{"formula": "monoclinic ordered FeGa1.5Al2.5", "sg": "Pc", "xc": "r2SCAN", "density [g cm⁻³]": 5.07, "decomposition energy (negative if stable) [meV per atom]": 118, "cohesive energy (E_coh) [eV atom⁻¹]": 3.63, "density of states at the Fermi energy [per eV per atom]": 0.09}
{"formula": "tetragonal CdBeSe2", "sg": "I-42d", "xc": "r2SCAN+rVV10", "density [g cm⁻³]": 5.30, "decomposition energy (negative if stable) [meV per atom]": 23, "cohesive energy (E_coh) [eV atom⁻¹]": 3.47}
{"formula": "trigonal Ga2SiO3", "sg": "P-31m", "xc": "r2SCAN", "density [g cm⁻³]": 4.78, "decomposition energy (negative if stable) [meV per atom]": 276, "cohesive energy (E_coh) [eV atom⁻¹]": 4.97, "density of states at the Fermi energy [per eV per atom]": 0.14}
{"formula": "monoclinic CoSnF7", "sg": "P2_1/c", "xc": "r2SCAN+U+rVV10", "density [g cm⁻³]": 4.63, "decomposition energy (negative if stable) [meV per atom]": 3}
{"formula": "trigonal Ni3GaAs3", "sg": "P3m1", "xc": "r2SCAN+rVV10", "density [g cm⁻³]": 7.15, "decomposition energy (negative if stable) [meV per atom]": 141, "cohesive energy (E_coh) [eV atom⁻¹]": 4.07, "density of states at the Fermi energy [per eV per atom]": 0.48}
{"formula": "Mg3CrRu2", "sg": "I-4m2", "xc": "r2SCAN", "density [g cm⁻³]": 5.37, "decomposition energy (negative if stable) [meV per atom]": 140, "cohesive energy (E_coh) [eV atom⁻¹]": 3.51, "density of states at the Fermi energy [per eV per atom]": 0.74}
{"formula": "orthorhombic CuGaGeP3", "sg": "P222_1", "xc": "r2SCAN+rVV10", "density [g cm⁻³]": 4.37, "decomposition energy (negative if stable) [meV per atom]": 48, "cohesive energy (E_coh) [eV atom⁻¹]": 3.87, "density of states at the Fermi energy [per eV per atom]": 0.24}
{"formula": "KNbTe2", "sg": "R-3m", "xc": "r2SCAN", "density [g cm⁻³]": 5.22, "decomposition energy (negative if stable) [meV per atom]": 136, "cohesive energy (E_coh) [eV atom⁻¹]": 3.67, "density of states at the Fermi energy [per eV per atom]": 0.38}
{"formula": "tetragonal Li5AgHg3Sb4", "sg": "P-42m", "xc": "r2SCAN+rVV10", "density [g cm⁻³]": 7.12, "cohesive energy (E_coh) [eV atom⁻¹]": 2.26, "density of states at the Fermi energy [per eV per atom]": 0.058}
{"formula": "hexagonal ordered Rb0.5K0.5S", "sg": "P-62m", "xc": "r2SCAN+rVV10", "density [g cm⁻³]": 2.45, "decomposition energy (negative if stable) [meV per atom]": 22, "cohesive energy (E_coh) [eV atom⁻¹]": 3.07}
{"formula": "orthorhombic Ba3Zn3Bi4", "sg": "Pnma", "xc": "r2SCAN", "density [g cm⁻³]": 7.26, "decomposition energy (negative if stable) [meV per atom]": 77, "cohesive energy (E_coh) [eV atom⁻¹]": 2.61}
{"formula": "monoclinic LiPdAg4", "sg": "C2/m", "xc": "r2SCAN", "density [g cm⁻³]": 9.27, "decomposition energy (negative if stable) [meV per atom]": 7, "cohesive energy (E_coh) [eV atom⁻¹]": 3.00, "density of states at the Fermi energy [per eV per atom]": 0.24}
{"formula": "monoclinic ZnInGeN3", "sg": "P2_1", "xc": "r2SCAN", "density [g cm⁻³]": 6.43, "decomposition energy (negative if stable) [meV per atom]": 35, "cohesive energy (E_coh) [eV atom⁻¹]": 3.91}
{"formula": "monoclinic MgCdZnO3", "sg": "Pm", "xc": "r2SCAN", "density [g cm⁻³]": 6.08, "decomposition energy (negative if stable) [meV per atom]": 127, "cohesive energy (E_coh) [eV atom⁻¹]": 3.96}
{"formula": "trigonal In3O4", "sg": "P-3", "xc": "r2SCAN", "density [g cm⁻³]": 7.19, "decomposition energy (negative if stable) [meV per atom]": 58, "cohesive energy (E_coh) [eV atom⁻¹]": 4.36, "density of states at the Fermi energy [per eV per atom]": 0.06}
{"formula": "orthorhombic Ti2CO2", "sg": "Pmn2_1", "xc": "r2SCAN+rVV10", "density [g cm⁻³]": 4.51, "cohesive energy (E_coh) [eV atom⁻¹]": 7.00, "density of states at the Fermi energy [per eV per atom]": 0.047}